First-principles data

r²SCAN gives the point defect Cr$_\text{Sc}^{0}$ in ScIn$_{2}$CrS$_{6}$ in R3 (supercell size: 40 atoms) an average outward relaxation of the first-neighbor shell around the defect of -0.091 Å and a maximum host-atom displacement Δr$_{max}$ of 0.100 Å.
r²SCAN predicts that a neutral Ni vacancy (site 2 of 2) in TaNi6Ga in P-6m2 (24-atom cell) has an average outward relaxation of the first-neighbor shell around the defect of -0.019 Å and a maximum host-atom displacement Δr$_{max}$ of 0.097 Å.
r²SCAN gives the point defect V$_\text{Ti}^{0}$ (site 1 of 3) in Ti$_{5}$Ta$_{2}$Pd in Fmm2 (supercell size: 32 atoms) an average outward relaxation of the first-neighbor shell around the defect of -0.066 Å and a maximum host-atom displacement Δr$_{max}$ of 0.277 Å.
r²SCAN gives the point defect V$_\text{Ir}^{0}$ (site 2 of 3) in Ti$_{4}$Ir$_{3}$ in P-1 (supercell size: 28 atoms) an average outward relaxation of the first-neighbor shell around the defect of -0.034 Å and a maximum host-atom displacement Δr$_{max}$ of 0.169 Å.
r²SCAN predicts that a neutral Ag vacancy in Sc2AgAl2 in P4/mbm (30-atom cell) has an average outward relaxation of the first-neighbor shell around the defect of -0.202 Å and a maximum host-atom displacement Δr$_{max}$ of 0.207 Å.
r²SCAN gives a neutral Si vacancy in Sr2IrCoSi2 in P-4m2 (24-atom cell) an average outward relaxation of the first-neighbor shell around the defect of -0.037 Å and a maximum host-atom displacement Δr$_{max}$ of 0.127 Å.
r²SCAN gives the point defect Ga$_\text{Co}^{0}$ in Sc$_{3}$RuCo$_{2}$Ga$_{3}$ in P31m (supercell size: 27 atoms) an average outward relaxation of the first-neighbor shell around the defect of 0.097 Å and a maximum host-atom displacement Δr$_{max}$ of 0.146 Å.
r²SCAN predicts that the point defect V$_\text{In}^{0}$ (site 3 of 7) in In$_{7}$AlN$_{8}$ in P3m1 (supercell size: 48 atoms) has an average outward relaxation of the first-neighbor shell around the defect of 0.222 Å and a maximum host-atom displacement Δr$_{max}$ of 0.239 Å.
r2SCAN+D3(BJ) gives the point defect V$_\text{Br}^{0}$ (next to 1 Cd and 2 Sn) in Cd$_{2}$SnBr$_{6}$ in C2/m (supercell size: 36 atoms) an average outward relaxation of the first-neighbor shell around the defect of -0.340 Å and a maximum host-atom displacement Δr$_{max}$ of 0.404 Å.
r²SCAN predicts that a neutral S vacancy in Y6As3TeS2 in C2/m (36-atom cell) has an average outward relaxation of the first-neighbor shell around the defect of 0.058 Å and a maximum host-atom displacement Δr$_{max}$ of 0.082 Å.
r²SCAN gives the point defect Si$_\text{Pd}^{0}$ (site 1 of 3) in Sr$_{2}$MgPd$_{4}$Si$_{3}$ in P-4m2 (supercell size: 40 atoms) an average outward relaxation of the first-neighbor shell around the defect of 0.002 Å and a maximum host-atom displacement Δr$_{max}$ of 0.074 Å.
r²SCAN gives the point defect V$_\text{In}^{0}$ (site 1 of 6) in In$_{6}$NPAs$_{4}$ in Pm (supercell size: 24 atoms) an average outward relaxation of the first-neighbor shell around the defect of -0.190 Å and a maximum host-atom displacement Δr$_{max}$ of 1.174 Å.